DFT results

DFT-r2SCAN run on non-crystalline In-Zn oxide of metal composition In:Zn = 1:1, O atom (bonded to 2 In and 2 Zn; 2.68 Å from the defect) at an O vacancy (charge 0; the missing O was bonded to 2 In and 1 Zn; nearest metals In at 1.7 Å, Zn at 2.0 Å, In at 2.2 Å, In at 3.1 Å and Zn at 3.8 Å) (remark: such values missed their lab check; a learned potential made the glass) finished: ¹⁷O quadrupole coupling constant (C_Q) = 3.89 MHz, EFG tensor asymmetry = 0.37
ωB97M-V//ωB97X-D3(BJ) run on vapor-phase CF3CO splitting into neutral CF3 and CO fragments, parent molecule: trifluoroacetyl radical (remark: not checked against measurements) finished: bond strength (BDE, 0 K) = 0.27 eV
ωB97M-V/SMD//B3LYP-D4 run on intermediate in the aqueous cleavage of the Ge-Ge bond of GeH2(GeH3)-GeH3 (a cluster model of germanium) by OH⁻, 3 further explicit waters, etchant at 1 mol/L, direct path with no adduct; at this point: with the bond broken and a new group on the center finished: IAO-derived charge of the germanium center = 0.69 e, IAO partial charge of the leaving germanium atom = -0.41 e, Ge-O Wiberg bond order (new bond) = 0.73
RPBE//rev-vdW-DF2 run on the reaction NH2NH* → NH2* + NH* on Ru(10-15) (remark: not checked against measurements) finished: energy change of the surface reaction, each species adsorbed on its own = -1.98 eV
HSE06 on r²SCAN geometries run on am-In2O3, O atom (bonded to 4 In at 2.08 to 2.26 Å), pristine, quenched model 1 (remark: such values missed their lab check; a learned potential made the glass) finished: ¹⁷O quadrupole coupling constant (C_Q) = 2.15 MHz
DFT-r2SCAN run on Ti/C co-substituted wurtzite AlN (4.17% of cation sites Ti, 4.17% of anion sites C), zero pressure, one Al46Ti2C2N46 SQS (remark: the same calculation in r2SCAN+rVV10 missed its lab check) finished: in-plane optical dielectric constant (perpendicular to c) = 4.39, εzz^∞ (z ∥ c) = 4.73
transition-state theory on optB88-vdW//r²SCAN+rVV10 run on a-SiO2 with a surface OH coverage of 4.1 per nm², reaction O-H* + Ru(dmbd)(CO)3 → O-Ru(CO)3(dmbd·H)* (Ru(dmbd)(CO)3 = tricarbonyl(2,3-dimethylbutadiene)ruthenium) at a full inhibitor layer of bis(dimethylamino)dimethylsilane (bound by SiMe2(NMe2)2 + H* → SiC4H12N* + C2H7N; 2.1 per nm²), less one molecule per cell,, 10 Pa gas pressure, 1.45 nm² cell (remark: not checked against measurements; one patch of a glass that a learned potential made; the reference layer relaxed to a lower form; the slab has a lower form; with estimated vibrations) finished: common logarithm of the net per-site reaction rate in s⁻¹ at 150 °C, competition from other reactions ignored = -18.8, common logarithm of the net per-site reaction rate in s⁻¹ at 250 °C, competition from other reactions ignored = -15.9, common logarithm of the net per-site reaction rate in s⁻¹ at 350 °C, competition from other reactions ignored = -13.9
B2GP-PLYP-D3(BJ)//ωB97X-D3(BJ) run on gas-phase dissociative electron attachment e⁻ + BH2Ph → BHPh + H⁻ (remark: not checked against measurements) finished: reaction threshold energy from thermochemistry at 0 K = 3.93 eV
r²SCAN+rVV10 run on gaseous phenol, C atom (bonded to H and 2 C; the 3rd highest in binding energy of 3 such), single molecule in vacuum finished: r(C-H) = 1.08 Å, bonded C–C distance = 1.39 Å
HISS run on O-deficient site (V_O) with added N close to the a-SiO2/a-InGaZnO4 interface, z = 2.2 Å into amorphous InGaZnO4, with z = 0 at interface 1 (remark: one site in one model; a metastable level in HSE06; the same calculation in HSE06 missed its lab check) finished: defect level (0/-1) above EV of a-InGaZnO4 = 2.33 eV
unimolecular rate theory on ωB97M-V//PBE0-D3(BJ) run on gaseous Al(MeCp)I2, 10 Pa in 100 Pa N2 (remark: this method missed its lab check on main-group rates) finished: upper bound on the total one-step unimolecular decomposition rate constant, as log10(k/s⁻¹), at 100 °C = -18.3, upper bound on the total one-step unimolecular decomposition rate constant, as log10(k/s⁻¹), at 200 °C = -11.7, upper bound on the total one-step unimolecular decomposition rate constant, as log10(k/s⁻¹), at 300 °C = -7.4, upper bound on the total one-step unimolecular decomposition rate constant, as log10(k/s⁻¹), at 400 °C = -4.4, temperature at which the upper bound on the total single-step unimolecular decomposition rate constant reaches 0.01 s⁻¹ = 495 °C
r²SCAN with a full core hole run on amorphous In-Ga-Zn oxide (In:Ga:Zn = 4:2:3), O atom (neighbours Ga at 1.87 Å (which has 4 O), In at 2.13 Å (4 O), In at 2.16 Å (5 O); 2.76 Å from the defect) at an O vacancy (charge 0; the missing O was bonded to 1 In, 1 Ga and 2 Zn; nearest metals Ga at 1.7 Å, Zn at 1.9 Å, Zn at 2.0 Å, In at 2.9 Å and Ga at 3.2 Å) (remark: such values missed their lab check; a learned potential made the glass) finished: O K-edge onset energy relative to that of the same atom in the defect-free cell = -0.21 eV, ΔE_centroid (O K-edge XAS, relative to the same atom without the defect) = -0.08 eV